Calculated properties

Within DFT-LDA, ordered Hf₀.₂₅Zr₀.₂₅Ti₀.₅SSe (C2/m) (remark: doubtful: it includes the strain energy of another functional's geometry) is found to have an energy relative to the composition-weighted average of HfTiS₂Se₂ and ZrTiS₂Se₂ in their P3̄m1 forms of 0.045 meV per atom.